Calculated properties

Within HSE06+D3, Hf2ZrTiS8 (Pm) is found to have a calculated direct band gap of 1.563 eV. The (110) facet of SrAsH (P21/m, no. 11) (6.3 Å slab) was studied in HISS, where its calculated direct band gap equals 2.268 eV. Ca2LaSbO6 (P21/c, no. 14) was studied in HSE06, where its calculated direct band gap equals 5.839 eV. Within HISS, a 2D sheet of H2P2ZrO6 (P-3, no. 147) (N = 2 layers) is found to have a calculated direct band gap of 7.407 eV and a m_h* (harmonic average over directions) of 2.307 mₑ. The (001) surface of ZnSb2 (P21/c) (4.3 Å film) was studied in BEEF-vdW, where its calculated direct band gap equals 0.480 eV. Within HSE06, the (100) facet of CaPdBN (P4/nmm, no. 129) (9.3 Å slab) is found to have a calculated direct band gap of 0.455 eV. HgZn3Te4 (Cm, no. 8) was studied in HSE06, where its calculated direct band gap equals 1.406 eV. A 2D sheet of In6TeS3Se2 (Cm, no. 8) (N = 2 layers) was studied in rev-vdW-DF2, where its calculated direct band gap equals 0.992 eV.